Simulation summary

[PET-OMat-S (machine-learned potential)] InGa4AlN6 (P3m1): Voigt–Reuss–Hill shear modulus = 99.17 GPa, Hill Young's modulus EH = 246.9 GPa, elastic stiffness c11 = 302.0 GPa, elastic stiffness c12 = 99.30 GPa, elastic stiffness c13 = 76.48 GPa, elastic stiffness c33 = 344.3 GPa
[PET-MAD-S 1.6 (machine-learned potential)] tantalum vanadium silicide (Ta₂VSi₆) (C222): Voigt–Reuss–Hill shear modulus = 138.6 GPa, Hill Young's modulus EH = 326.7 GPa
[PET-OMat-S (machine-learned potential)] CoCu intermetallic (C2/m): Voigt–Reuss–Hill shear modulus = 55.89 GPa, Hill Young's modulus EH = 151.0 GPa, Poisson's ratio νH in the Hill approximation = 0.351, isotropic aggregate VP = 5.216 km s⁻¹, transverse wave speed cT in a polycrystalline solid = 2.498 km s⁻¹, Debye temperature from elastic constants = 372.1 K
[MACE-MPA-0 (machine-learned potential)] Si₃GeC₂O₂S₂ (P1): Voigt–Reuss–Hill shear modulus = 35.41 GPa, Hill Young's modulus EH = 83.90 GPa, highest Γ-point phonon frequency of the simulation cell = 846.4 cm⁻¹, mixing energy relative to Ge₂COS and Si₂COS in the Cc structure = -4.521 meV per atom, Poisson's ratio νH in the Hill approximation = 0.185, isotropic aggregate VP = 5.752 km s⁻¹